optB88-vdW//rev-vdW-DF2 predicts that the bond scission of adsorbed CH₃C(C)CH₂ that gives CH₃C(C)CH* and H* on ruthenium (10-15) (remark: the same calculation in rev-vdW-DF2 missed its lab check) has an activation barrier from the adsorbed reactant of 0.30 eV.

r2SCAN+rVV10//rev-vdW-DF2 gives CHCHCH(ads) → C₂H₂(ads) + CH(ads) on IrSi(011) with Si termination, axes b < a < c (remark: the same calculation in rev-vdW-DF2 missed its lab check) an activation barrier from the adsorbed reactant of 1.92 eV.

rev-vdW-DF2 predicts that the elementary step CHCCHCHC* + * → CCHCHC* + CH* on Si-terminated NbSi₂(10-12) (remark: this method missed its lab check; the saddle has no imaginary mode on a rigid slab; the barrier may be too low, as DFT didn't follow the whole path) has an activation barrier from the adsorbed reactant of 1.45 eV.

r2SCAN+rVV10//rev-vdW-DF2 gives CHCH(C)O(ads) → CHCHO(ads) + C(ads) on Ir(211) (remark: the same calculation in rev-vdW-DF2 missed its lab check) an activation barrier from the adsorbed reactant of 0.63 eV.

optB88-vdW//rev-vdW-DF2 gives the reaction CHNH2* → NH2* + CH* on Pt(111) (remark: the same calculation in rev-vdW-DF2 missed its lab check) an activation barrier from the adsorbed reactant of 1.23 eV.

optB88-vdW//rev-vdW-DF2 gives the reaction CpH* → (Cp)* + H* on Al/Ni-terminated NiAl(110) (remark: the same calculation in rev-vdW-DF2 missed its lab check) an activation barrier from the adsorbed reactant of 0.53 eV and an energy of the transition state relative to the gas-phase reactant of 0.01 eV.

RPBE//rev-vdW-DF2 predicts that the bond scission of adsorbed CF₄ that gives CF₃* and F* on rhodium (111) has an activation barrier from the adsorbed reactant of 2.18 eV and an energy of the transition state relative to the gas-phase reactant of 2.26 eV.

rev-vdW-DF2 gives the reaction Cu(P(CH3)3)(Cp)* → Cu(P(CH3)3)* + (Cp)* on Al-terminated θ-CuAl2(001) (remark: this method missed its lab check; the saddle has no imaginary mode on a rigid slab) an activation barrier from the adsorbed reactant of 0.04 eV and an energy of the transition state relative to the gas-phase reactant of -1.73 eV.

optB88-vdW//rev-vdW-DF2 gives surface decomposition of SiClF₃* to SiF₃* + Cl* on the Si termination of tetragonal-phase MoSi₂(112) (remark: the same calculation in rev-vdW-DF2 missed its lab check) an activation barrier from the adsorbed reactant of 0.57 eV and an energy of the transition state relative to the gas-phase reactant of 0.21 eV.

RPBE//rev-vdW-DF2 predicts that the reaction Ti(CH3CH(CH3)O)(NH)* → Ti(CH3CH(CH3)O)* + NH* on N/Ti-terminated TiN(100) has an activation barrier from the adsorbed reactant of 2.38 eV.

rev-vdW-DF2 gives the reaction OH* → H* + O* on Mo(110) (remark: this method missed its lab check) an activation barrier from the adsorbed reactant of 0.65 eV.

RPBE//rev-vdW-DF2 gives the reaction CHC* → C2* + H* on W(110) an activation barrier from the adsorbed reactant of 1.08 eV.

r2SCAN+rVV10//rev-vdW-DF2 predicts that the reaction Ta(NH3)* → Ta* + NH3* on N-terminated ε-TaN(10-11) (remark: the same calculation in rev-vdW-DF2 missed its lab check) has an activation barrier from the adsorbed reactant of 1.20 eV.

r2SCAN+rVV10//rev-vdW-DF2 gives the reaction AlH(iPr-amd)* → Al(iPr-amd)* + H* on Cu(111) (iPr-amd: N,N'-diisopropylacetamidinate) (remark: the same calculation in rev-vdW-DF2 missed its lab check) an activation barrier from the adsorbed reactant of 0.09 eV.

RPBE//rev-vdW-DF2 predicts that the fragmentation of surface-bound CHC into surface-bound CH and a carbon adatom on the silicon-terminated (011) face of MnP-type RhSi (axes chosen so that b < a < c) has an activation barrier from the adsorbed reactant of 2.67 eV.

rev-vdW-DF2 gives Al(CH₂CHCH₂)Cl* → AlCl* + CH₂CHCH₂* on Al/Co-terminated CoAl(110) (remark: this method missed its lab check) an activation barrier from the adsorbed reactant of 0.11 eV.